crystal & space group & case & method & remark & result \\
\hline
ordered InP$_{0.5}$As$_{0.5}$ & P-4m2 & - & r2SCAN+D3(BJ) & - & θ$_D$ from elastic constants 276.3 K \\
Y3Pt4 & R-3 & - & PET-OMat-S (machine-learned potential) & - & V/N 20.8 A^3/atom \\
MoP & P6$_3$/mmc & starting from the P63mc structure & PET-OMAD-S (machine-learned potential) & - & ΔE relative to P63/mmc 43.78 meV per atom \\
BaSrTi$_2$O$_6$ & P4/mmm & - & DFT (PBEsol) & doubtful: the cells may differ in a second way, such as a distortion that only some of them made, so their differences needn't come from the stated change & V/N 12.2 A^3/atom \\
Ge$_5$Si & P3m1 & -2% isotropic strain within the (0001) plane & DFT (PBEsol) & without LO-TO splitting & maximum zone-center phonon frequency (no LO-TO splitting) 407 cm^-1 \\
ordered TiS$_{1.25}$Se$_{0.75}$ & P3m1 & ordering with P3m1 symmetry, 30% of pairs unlike & PET-MAD-S 1.6 (machine-learned potential) & doubtful: it includes the strain energy of another functional's geometry & formation enthalpy -1.27 eV/atom \\
Bi3As5O12 & P1 & - & SevenNet-0+D3(BJ) (machine-learned potential) & - & formation enthalpy -1.26 eV/atom \\
K$_2$InMnF$_6$ & Fm-3m & - & PBE+U & - & magnetic moment 0.44 μB per atom \\
SrCaRu$_2$O$_6$ & I-42m & under 4 GPa & DFT (PBEsol) & - & V/N 11.3 A^3/atom \\
NbCoSn & F-43m & - & DFT (PBEsol) & doubtful & static dielectric constant ε$_0$ 35.6 \\
Fe$_2$SiP & Pmc2$_1$ & opposite spins on successive (100) layers & DFT (PBE) & - & theoretical band gap E$_g$ 0.00 eV \\
HgZn$_3$S$_3$Se & P3m1 & - & MACE-MPA-0 (machine-learned potential) & - & formation enthalpy -0.60 eV/atom \\